Calculated properties

| crystal | case | method | remark | result |
|---|---|---|---|---|
| bare GaAs(110) surface | Pt atom (bonded to 4 C, and to As of the surface) of intact adsorbed Pt(MeCp)Me3, surface coverage 0.74 nm⁻² | HSE06 ΔSCF on r2SCAN+rVV10 geometries | not checked against measurements; partly dissociated, with a bond stretched by over 18%; less sure for a transition metal in a compound | core-level Pt 4f7/2 binding-energy shift (relative to Pt bonded to 8 C in gaseous Pt(MeCp)Me3) -0.67 eV |
| bare Al(111) surface | Pt atom (in C8H13Pt; bonded to 7 C, and to Al of the surface) of the adsorbed product of the step Pt(MeCp)Me3 → Pt(MeCp)Me2* + Me*, surface coverage 0.91 nm⁻² | RPBE ΔSCF on r2SCAN+rVV10 geometries | not checked against measurements; the product may have lower forms; less sure for a transition metal in a compound | core-level Pt 4f7/2 binding-energy shift (relative to Pt bonded to 8 C in gaseous Pt(MeCp)Me3, after adding the adsorbate-free surface's work function) -2.09 eV |